Calculated properties

According to r²SCAN+rVV10 with HSE06 band edges, interstitial S in Ba2TiS4 [P21/m] (in the growth that favours it most) has an E$_{form}$ at the VBM (q = +2) of -0.02 eV, an E$_{form}$ at the VBM (q = +1) of 0.51 eV, an E$_{form}$ at the VBM (q = 0) of 0.54 eV, an E$_{form}$ at the VBM (q = -1) of 3.33 eV and an E$_{form}$ at the VBM (q = -2) of 5.82 eV.
According to r²SCAN with HSE06 band edges, substitutional silicon on the aluminum site in defect chalcopyrite zinc aluminum selenide (Wyckoff 2c, x = 0, y = 0.5, z = 0.25, in the chemical potential limit that most favors the defect) has an E$_{form}$ at the VBM (q = +1) of -1.17 eV, an E$_{form}$ at the VBM (q = -1) of 4.33 eV and an E$_{form}$ at the VBM (q = -2) of 8.11 eV.
At the r²SCAN with HSE06 band edges level, O vacancy in ZnC2O4 [P21/c] (site 4e at 0.36 0.71 0.64, in the growth that favours it most) (remark: further charges may be stable) shows an E$_{form}$ at the VBM (q = +2) of -1.45 eV, an E$_{form}$ at the VBM (q = +1) of 0.64 eV, an E$_{form}$ at the VBM (q = 0) of 2.52 eV, an E$_{form}$ at the VBM (q = -1) of 6.57 eV and an E$_{form}$ at the VBM (q = -2) of 11.03 eV.
According to r²SCAN+rVV10 with HSE06 band edges, substitutional thulium on the lead site in altaite (lead monotelluride) (optimal growth conditions for forming the defect) has an E$_{form}$ at the VBM (q = +1) of -0.76 eV and an E$_{form}$ at the VBM (q = 0) of 0.39 eV.
According to r²SCAN with HSE06 band edges, a cadmium interstitial in CdBe$_2$Se$_3$ [Fdd2, no. 43] (optimal growth conditions for forming the defect) has an E$_{form}$ at the VBM (q = +2) of 0.40 eV, an E$_{form}$ at the VBM (q = +1) of 2.13 eV, an E$_{form}$ at the VBM (q = 0) of 4.28 eV, an E$_{form}$ at the VBM (q = -1) of 7.23 eV, an E$_{form}$ at the VBM (q = -2) of 10.46 eV and an E$_{form}$ at the VBM (q = -3) of 14.49 eV.
According to r²SCAN+rVV10 with HSE06 band edges, Sn on In's site in In2TeSe4 [I4/m] (in the growth that favours it most) (remark: further charges may be stable) has an E$_{form}$ at the VBM (q = +1) of -0.54 eV and an E$_{form}$ at the VBM (q = -1) of 2.33 eV.
At the r²SCAN with HSE06 band edges level, substitutional titanium on the tantalum site in Sr$_2$NdTaO$_6$ [P2$_1$/c, no. 14] (optimal growth conditions for forming the defect) (remark: further charges may be stable) shows an E$_{form}$ at the VBM (q = +1) of 0.81 eV, an E$_{form}$ at the VBM (q = 0) of 1.96 eV, an E$_{form}$ at the VBM (q = -1) of 3.15 eV and an E$_{form}$ at the VBM (q = -2) of 8.23 eV.
According to r²SCAN with HSE06 band edges, substitutional aluminum on the magnesium site in ordered Mg$_{0.25}$Hg$_{0.25}$Zn$_{0.5}$S [I-42m, no. 121] (optimal growth conditions for forming the defect) has an E$_{form}$ at the VBM (q = +1) of -1.49 eV, an E$_{form}$ at the VBM (q = 0) of 1.16 eV and an E$_{form}$ at the VBM (q = -1) of 4.32 eV.
According to r²SCAN with HSE06 band edges, substitutional sulfur on the fluorine site in Ag$_2$Zr(SeO$_3$)$_2$F$_2$ [Cmce, no. 64] (Wyckoff site 8f, x = 0, y = 0.09, z = 0.12, chemical potentials fixed by the decomposition phases) (remark: further charges may be stable) has an E$_{form}$ at the VBM (q = +1) of 3.72 eV, an E$_{form}$ at the VBM (q = 0) of 5.36 eV and an E$_{form}$ at the VBM (q = -1) of 6.94 eV.
At the r²SCAN with HSE06 band edges level, a copper monovacancy in CaCu$_2$S$_2$ [P-3m1, no. 164] (optimal growth conditions for forming the defect) shows an E$_{form}$ at the VBM (q = 0) of 0.80 eV and an E$_{form}$ at the VBM (q = -1) of 0.87 eV.
According to r²SCAN with HSE06 band edges, a nitrogen antisite on the indium site in Mg$_2$InPN$_4$ [Pmn2$_1$, no. 31] (at the chemical potentials of the host's decomposition phases) has an E$_{form}$ at the VBM (q = +2) of 4.89 eV, an E$_{form}$ at the VBM (q = +1) of 5.87 eV, an E$_{form}$ at the VBM (q = 0) of 5.71 eV, an E$_{form}$ at the VBM (q = -1) of 7.90 eV and an E$_{form}$ at the VBM (q = -2) of 10.96 eV.
According to r²SCAN+rVV10 with HSE06 band edges, F on S's site in CsSmSiS4 [P212121] (site 4a at 0.05 0.51 0.09, in the growth that favours it most) has an E$_{form}$ at the VBM (q = +1) of -1.07 eV and an E$_{form}$ at the VBM (q = -1) of 4.62 eV.